Zn on Ga's site in zinc-blende GaSb (F-43m) was studied in r2SCAN+rVV10 with HSE06 band edges, where its transition level above valence band (0/-1) equals 0.02 eV and its transition level below conduction band (0/-1) equals 0.86 eV. In the lab, GaSb (F-43m) shows a defect level above the valence band of 0.037 eV (for Zn, acceptor).
Nitrogen on the oxygen site in Ag$_{3}$BiO$_{3}$ (I4$_{1}$) (8b position, fractional coordinates 0.04, 0.91, 0.66, equilibrated with the material's decomposition products) was studied in r2SCAN with HSE06 band edges, where its formation energy with Fermi level at valence band top (charge +1) equals 4.20 eV, its formation energy with Fermi level at valence band top (charge 0) equals 4.20 eV and its formation energy with Fermi level at valence band top (charge -1) equals 5.29 eV.
A chlorine-on-nitrogen antisite in La(CN$_{2}$)Cl (P2$_{1}$/m) (position 2e, fractional coordinates 0.12, 0.25, 0.88, with the crystal's decomposition phases as atomic reservoirs) was studied in r2SCAN with HSE06 band edges (remark: further charges may be stable), where its formation energy with Fermi level in mid gap equals 3.30 eV.
Within r2SCAN+rVV10 with HSE06 band edges, Se vacancy in Ag4Hg3Sn2Se9 (P1) (site 1a at -0.04 0.34 0.41) (remark: further charges may be stable) is found to have a transition level above valence band (+2/0) of 0.05 eV and a transition level below conduction band (+2/0) of 0.95 eV.
A (110) slab of indium telluride chloride (P2$_{1}$/c) (outermost layer Cl, subsurface TeCl, from the bulk band edges) was studied in HSE06, where its electron affinity equals 4.5 eV.
A germanium monovacancy in K$_{2}$GeAs$_{2}$ (Ibam) (under the most favorable growth conditions for the defect) was studied in r2SCAN+rVV10 with HSE06 band edges, where its formation energy with Fermi level at valence band top (charge -4) equals 7.92 eV.
Within r2SCAN, a (111) slab of NbAu (Cmme) (outermost layer Au, subsurface Nb) is found to have a surface energy of 1.8 J/m2.
Chromium on the cadmium site in HgCd$_{2}$Te$_{2}$Se (Cmc2$_{1}$) (under the most favorable growth conditions for the defect) was studied in r2SCAN+rVV10 with HSE06 band edges, where its formation energy with Fermi level in mid gap equals 1.30 eV.
Within DD-RSH-CAM, chlorine on the oxygen site in K$_{5}$Y$_{2}$Si$_{4}$O$_{13}$F (P2$_{1}$/m) (on the 2e position, fractional coordinates 0.72, 0.25, 0.49) is found to have a transition level above valence band (+1/-1) of 6.58 eV and a transition level below conduction band (+1/-1) of 2.05 eV.
A ($\bar{1}$11) slab of NdCuW$_{2}$O$_{8}$ (P$\bar{1}$) (outermost layer O, subsurface O, from the bulk band edges) was studied in HSE06 (remark: 4f levels left out), where its electron affinity equals 4.1 eV.
Within r2SCAN, a (110) slab of V$_{4}$C$_{3}$ (Cmmm) (outermost layer half a layer of C, subsurface 2 V) is found to have a surface energy of 2.9 J/m2.
Within r2SCAN+rVV10, LiInSn$_{2}$Cl$_{6}$ (R3) is found to have a theoretical layer band gap of 3.52 eV, a theoretical layer least direct gap of 3.76 eV and a theoretical layer band gap with spin-orbit coupling of 3.46 eV.